DFT results

- LaCl3(s) [P63/m], etch reaction LaCl3(s) + HNMe2(g) → LaCl2(NMe2)(g) + HCl(g): r2SCAN+rVV10 overall reaction energy per atom removed 4.75 eV